[HISS] a Si vacancy near the interface of SiO2 on 4H-SiC(11-20), 3.8 Å into the 4H-SiC from interface 1, at a site bonded to 4 C (remark: one site in one model; a metastable level in HSE06; the defect moves or rebonds away from this site; the same calculation in HSE06 missed its lab check): (+1/-1) charge transition level above the VBM of 4H-SiC = 2.25 eV